Computed values

Within LAK on r2SCAN geometries, an In atom (with a share of the trapped electrons; neighbours O at 2.15, 2.17, 2.19 and 2.36 Å; nearest metal In at 3.11 Å; 3.06 Å from the defect) at interstitial H (charge -1; as a hydroxyl; nearest metals Zn at 2.4 Å, In at 2.6 Å, In at 2.7 Å, In at 2.7 Å and In at 2.8 Å) in amorphous oxide with a metal composition of In:Ga:Zn = 5:1:3 (remark: such values missed their lab check, which had only other elements; a learned potential made the glass; it may ionize in a larger cell; metals trap two of the electrons, and in HSE06 such forms are almost never as stable as charge +1; the sign means little, as η is near 1) is found to have a ¹¹⁵In nuclear quadrupole coupling constant (C_Q) of -158 MHz and a η (EFG) of 0.96.
Within ωB97X-D3(BJ), gaseous TaF3(NH2) (name: amidotrifluorotantalum) is found to have a distance from central Ta to ligand F of 1.889 angstrom, a r(Ta-N) of 1.961 angstrom, a smallest F–Ta–F bond angle of 99 deg, a largest ∠F–Ta–F of 134 deg, a θ_min(F–Ta–N) of 101 deg and a widest angle at tantalum between Ta–F and Ta–N bonds of 128 deg.
Heusler AlHfPd₂ was studied in LAK (remark: not checked against measurements; the lattice has imaginary phonons at 295 K in one or more functionals), where its total Fermi surface area, summed over both spins equals 25.8 Å⁻², its average carrier speed at the Fermi level equals 5.21 ×10⁵ m/s and its electronic density of states at the Fermi energy, N(EF) equals 0.533 states/(eV atom).
Within scalar-relativistic r2SCAN, the Mg–V pair (neutral atoms, isolated) (lowest-lying state found, rV(r)/(Z_1Z_2) in atomic units) (remark: not checked against measurements) is found to have a Coulomb screening function at an internuclear distance of 0.45 Å of 0.0930, a Coulomb screening function at an internuclear distance of 0.5 Å of 0.0755, a Coulomb screening function at an internuclear distance of 0.6 Å of 0.0523 and a Coulomb screening function at an internuclear distance of 0.7 Å of 0.0387.
monoclinic (P21/c) ZrO2 with La on 6.25% of the cation sites and F on 3.12% of the anion sites (stress-free, one quasi-random Zr30La2O62F2 cell) was studied in DFT-HSE06 (remark: not checked against measurements), where its calculated band gap Eg (counting any defect levels) equals 5.34 eV.
Zn₁₇La₂ [R3̄m] (r2SCAN-optimized geometry) was studied in r2SCAN + spin-orbit coupling + Boltzmann transport with a constant mean free path (remark: the same calculation in r2SCAN missed its lab check), where its ordinary RH (B ∥ a, B → 0, 295 K) equals 2.47 ×10⁻¹⁰ m³/C, its ordinary Hall coefficient R0 in the low-field limit (T = 295 K, H ∥ c, negative for electrons) equals 4.06 ×10⁻¹⁰ m³/C and its direction-averaged ordinary low-field Hall coefficient RH at 295 K (negative for electrons) equals 3.00 ×10⁻¹⁰ m³/C.
the reaction BHCl* → BCl* + H* on Ni(111) was studied in harmonic transition-state theory on RPBE//rev-vdW-DF2, where its log10 of the reverse rate constant in s⁻¹ at 300 °C, per site at unit coverages equals 9.8.
Within RPBE//rev-vdW-DF2, breakdown of COH already adsorbed on Si-terminated NbSi₂(101̄2) into OH* and adsorbed C is found to have an activation barrier relative to the adsorbed reactant of 0.69 eV.